Crystal	Space group	Case	Method	Remark	²⁹Si HFC A_xx (principal value of smallest magnitude) [MHz]	²⁹Si principal hyperfine coupling constant (intermediate in magnitude) [MHz]	²⁹Si A-tensor eigenvalue of greatest magnitude [MHz]
diamond cubic Si	Fd-3m, no. 227	Cu(i)–Zn(Si), charge +1, spin 1, about C3v symmetry, nucleus: Si with 4 Si at 2.35 to 2.37 Å, 2.35 Å from the atom with the most spin, mean of 6 alike	HSE	the ground state is unsure; probably depends on the cell's size; the isotropic part lacks core polarization	1.52	2.03	-3.83